Simulation summary

Task: estimate the r²SCAN result for C on O's site next to F on O's site in HfO2 (space group Pca21) (charge +1, at a 3-fold site of O, C1 symmetry, atom: the defect's C, with 1 O and 4 Hf as neighbours) (remark: the structure may be metastable in r2SCAN).
Answer: Einstein frequency along the stiffest axis (all other atoms fixed) 779 1/cm, Einstein-oscillator wavenumber ν̃_E for one atom vibrating along its second-stiffest axis in an otherwise rigid lattice 546 1/cm and lowest principal Einstein frequency of the atom with the rest of the lattice held fixed 441 1/cm

Task: estimate the PBEsol ΔSCF on r2SCAN+rVV10 geometries result for a C atom (in C4H11O2Si; bonded to 3 H and O) of the adsorbed product of the step O-Si(nPr)(OMe)2* + H2O → O-Si(nPr)(OH)(OMe)* + MeOH (earlier: Si(nPr)(OMe)3 binds at O-H and loses OMe as MeOH) on α-cristobalite SiO2(101) with 4.9 Q³ silanols/nm² (adsorbate coverage of 0.61 per nm²) (remark: not checked against measurements; the product may have lower forms).
Answer: core-level C 1s binding-energy shift (relative to C bonded to 3 H and O in gaseous Si(nPr)(OMe)3, a mean over 3 such atoms) -0.12 eV